According to r2SCAN with HSE06 band edges, Ca5S4Se (C2/m) has a p-type pinning level above the valence band edge of -0.33 eV and an n-type doping limit below the CBM of -1.25 eV. According to r²SCAN, the (0001) surface of AgBa6Pd2 (P-31m) (terminated by 3 Ba over 2 Pd) has a work function Φ of 2.40 eV. According to r²SCAN, neutral v_Zn in Ge3O8Zn2 (P4332) (under zinc-rich conditions) has a defect formation enthalpy ΔHf of 7.33 eV. At the r²SCAN level, Ba3O7Zr2 (I4/mmm) shows a ΔEf of -3.47 eV atom⁻¹. According to r²SCAN, a dilute Co solute in Ba2ZrRuO6 (Fm-3m) (remark: it replaces Zr; with a chemical potential of -9.59 eV for the replaced atom) has a solution energy referenced to the solute's elemental chemical potential of -2.63 eV. At the r²SCAN level, the (10-11) surface of SrZn5 (P6/mmm) (terminated by half a plane of Zn over SrZn2) shows a work function Φ of 3.24 eV. According to r2SCAN+rVV10 with HSE06 band edges, F on Se's site in YSc2In3Se6 (C2/m) (site 4i at 0.28 0 0.8) has an E(0/+1) - E_VBM of 0.71 eV and an E_CBM - E(0/+1) of 0.02 eV. At the r2SCAN+rVV10 level, the (1 1 0) surface of anti-K2NiF4-type Br2K4O (terminated by half a plane of K over K2OBr2, from the bulk band edges) shows an E_vac − E_CBM of 0.51 eV. At the r²SCAN level, the (0 2 3) surface of Bi2CaO5 (Cmcm) (terminated by O over O and O) shows a perpendicular relaxation of the outermost oxygen atoms away from the slab's central plane of -0.07 Å. At the r2SCAN+U+rVV10 level, CoMoO6Te (P21212) shows a ΔEf of -1.55 eV atom⁻¹. At the r²SCAN level, neutral v_Ge in Au8Ge3Sr3 (Pnnm) (Wyckoff position 2d at (0, 0.5, 0.5), in the Ge-rich limit) shows a defect formation enthalpy ΔHf of 0.58 eV. According to r2SCAN+rVV10 with HSE06 band edges, Cr_Cd in Cd2HgSeTe2 (Cmc21) (growth conditions giving the lowest defect formation energy) has a formation energy at the VBM for charge state +2 of 0.93 eV, a formation energy at the VBM for charge state +1 of 0.90 eV, a formation energy at the VBM for charge state 0 of 1.30 eV and a formation energy at the VBM for charge state -1 of 2.46 eV. According to HSE, B_N-Mg_B in hexagonal boron nitride has an Eb (EF at midgap, positive means attraction) of 2.42 eV and an Eb (neutral pair from neutral constituents, positive means attraction) of 3.34 eV. At the r²SCAN level, the (3 3 -1) surface of Hf2S3 (Cc) (terminated by Hf0.25S0.5 (out of Hf2S3) over Hf1.5S2 (out of Hf2S3) and Hf2S3) shows a work function Φ of 3.74 eV. According to r2SCAN with HSE06 band edges, Zn_Sn in kesterite CZTSe (I-4) (growth conditions giving the lowest defect formation energy) (remark: further charges may be stable) has a formation energy with the Fermi level at midgap of 1.27 eV. At the r2SCAN with HSE06 band edges level, Dy on Bi's site in Bi2GeO5 (Cmc21) (remark: further charges may be stable; 4f levels left out) shows an E(0/+2) - E_VBM of 0.48 eV and an E_CBM - E(0/+2) of 3.28 eV.